Q: What does HSE06 give for lead incorporated on the gallium sublattice in gallium antimonide?
A: The shortest Pb–Sb bond length, q = +1 is 2.83 Å and the displacement of Pb from the lattice site in charge state +1 is 0.11 Å.